A sheet of r-BN in R3m (3 layers) was studied in non-SCC DFTB+LJ (tight binding), where its hole effective mass (harmonic mean over directions) equals 0.656 m₀.

Within r²SCAN+rVV10, monoclinic AgP₂BiSe₆ in P2₁ is found to have a hole effective mass (harmonic mean over directions) of 2.524 m₀.

cubic Pb₂AlTaO₆ in Fm3̄m was studied in DFT (PBE), where its hole effective mass (harmonic mean over directions) equals 0.445 m₀.

Within AM05, rhombohedral La₂YScO₆ in R3 (remark: doubtful) is found to have a hole effective mass (harmonic mean over directions) of 1.792 m₀.

Within revPBE+D3(BJ), AlAsO4 in P3121 (remark: doubtful) is found to have a hole effective mass (harmonic mean over directions) of 3.798 m₀.

A sheet of CuI in P4/nmm (3 layers) was studied in PBE+D3(BJ), where its hole effective mass (harmonic mean over directions) equals 0.497 m₀.

monoclinic Ga₄AlAs₂P₂Sb in Cm was studied in DFT (PBEsol), where its hole effective mass (harmonic mean over directions) equals 0.157 m₀ and its alloy formation enthalpy from the Cm parent compounds Ga₄AlAs₄Sb and Ga₄AlP₄Sb equals 1.457 meV atom⁻¹.

Within mBJ, monoclinic Sc₃In₃Y₂N₈ in Pm (remark: doubtful) is found to have a hole effective mass (harmonic mean over directions) of 0.606 m₀.

monoclinic Al₃Sc₄N₇ in C2/m was studied in DFT (PBE), where its hole effective mass (harmonic mean over directions) equals 0.438 m₀.

Within PBE+D3(BJ), a sheet of HfPtSSe3 in Cm (1 layer) is found to have a hole effective mass (harmonic mean over directions) of 0.369 m₀.

tetragonal K₄IBr₂Cl in I4/mmm was studied in WC, where its hole effective mass (harmonic mean over directions) equals 0.827 m₀.

monoclinic ScCu₂InO₄ in C2/m was studied in DFT (PBEsol) (remark: doubtful), where its hole effective mass (harmonic mean over directions) equals 3.340 m₀.